When Cu5Zn4Sn (P4/mmm) is calculated with hybrid DFT (HSE06), the DOS near EF (about ±0.2 eV) is 0.223 states/eV per atom.
When FeIrO4 (I41md) is calculated with DFT-PBEsol, the cell length a is 6.189 Å, the c lattice constant is 5.998 Å, the crystal density is 9.022 g cm⁻³ and the average nearest-neighbor distance ⟨dNN⟩ is 1.882 Å.
We ran DFT-PBEsol on an isolated sheet of ScAlCl6 (+1.5% equibiaxial in-plane strain) (remark: doubtful) and found that its direction-averaged hole mass mh (harmonic mean) is 1.508 m₀.
When CsTlZn2Sb2 (P-3m1) is calculated with N12-SX, the calculated energy gap is 0.5 eV.
We ran DD-RSH-CAM on KAgC2N2 (R-3m) and found that its calculated direct gap Eg,dir is 7.304 eV.
We ran r2SCAN+rVV10 on BaB2F8 (P-3m1) and found that its crystal density is 3.527 g cm⁻³, its average nearest-neighbor distance ⟨dNN⟩ is 1.510 Å, its cell length a is 5.994 Å, its c lattice constant is 4.703 Å and its Ba-site bond length averaged over the 6 nearest neighbours is 2.594 Å.
When Cu2GaAlS4 (Ama2) is calculated with DFT-PBEsol (remark: doubtful: it relaxed to a cell whose proportions differ from the given one's by over 8%), the atomic volume is 18 Å³/atom.
When AlB6N7 (R3) is calculated with DFT (r2SCAN) (remark: doubtful), the direction-averaged hole mass mh (harmonic mean) is 2.145 m₀.
When TiNbMn2 (P4/mmm) is calculated with SevenNet-0 (machine-learned potential), the compression modulus is 218 GPa.
When InAl4P4Sb (R3m) (+3% biaxial (0001) strain at constant perpendicular cell length) is calculated with Hartree-Fock, the calculated direct gap Eg,dir is 6.798 eV.
We ran rVV10 on CH4N2Se (P21212) (remark: doubtful) and found that its direction-averaged hole mass mh (harmonic mean) is 1.205 m₀.
When Cd6Co (R-3) is calculated with DFT (r2SCAN) (remark: doubtful: the cell isn't fully relaxed), the DOS near EF (about ±0.2 eV) is 0.418 states/eV per atom, the spin polarization around the Fermi energy is -38.17 % and the maximum local spin moment is 1.847 Bohr magnetons.
When CoAu2Ni3Si6 (P4mm) is calculated with MACE-MPA-0 (machine-learned potential) (remark: doubtful: it relaxed to a cell whose proportions differ from the given one's by over 8%), the lowest ω_opt(Γ) (< 0 if imaginary) is 24.24 cm⁻¹.
When Ag2TiCl6 (R-3) is calculated with PET-MAD-S 1.6+D3(BJ) (machine-learned potential), the single-crystal elastic constant C44 is 9.40 GPa, the Poisson's ratio from the Hill-averaged bulk and shear moduli is 0.327, the polycrystalline longitudinal elastic wave velocity vl is 3.029 km s⁻¹, the speed of sound (shear waves, polycrystal) is 1.536 km s⁻¹ and the elastic Debye temperature θD is 180.9 K.
When La3NiO (Pm-3m) is calculated with PBEsol+DMFT, the largest long-lived d-shell local moment in the paramagnetic state is 0.355 Bohr magnetons, the largest equal-time local magnetic moment of any d shell is 1.053 Bohr magnetons and the quasiparticle mass enhancement is 1.394.
We ran BEEF-vdW on TiTa2NiSi4 (Pmm2) (remark: doubtful: it includes the strain energy of another functional's geometry) and found that its E_form is -0.3 eV/atom.
We ran r2SCAN+D3(BJ) on C10H6Br6N2O2 (P-1) (remark: doubtful: it includes the strain energy of another functional's geometry) and found that its E_form is -0.2 eV/atom.
We ran DFT-PBEsol on Sc3FeS6 (R-3) and found that its E_form is -1.5 eV/atom.
We ran MS2 on Nb2MoSe4Te2 (P3m1) (remark: doubtful: it includes the strain energy of another functional's geometry) and found that its E_form is -0.7 eV/atom.
When SnTeSe (P3m1) is calculated with HSE06+D3(BJ), the DOS near EF (about ±0.4 eV) is 0.154 states/eV per atom.
We ran rVV10 on Zr3Se2 (I4/mmm) (at 3 GPa) and found that its DOS near EF (about ±0.2 eV) is 0.443 states/eV per atom.
We ran r2SCAN+rVV10 on MgZn2Cl6 (C2/m) (using the MgMn2Cl6 cell parameters) and found that its compression modulus is 20 GPa.
We ran DFT (LDA) on IrF4 (Fdd2) (ε_biax = +1% in the (100) plane) and found that its net spin moment is 0.2 μB/atom.
We ran DFT-PBEsol on K2MnFeC6N6 (Fm-3m) and found that its atomic volume is 15 Å³/atom.